Calculations on hexagonal Pt3Au (space group P-6m2) with DFT-r2SCAN yield an electrical resistivity at 300 K of 16 μΩ cm.
Calculations on orthorhombic CsRbLi2Hg2Te4 (space group Cmm2) with DFT-HSE06 yield a calculated minimum direct band gap of 2.433 eV.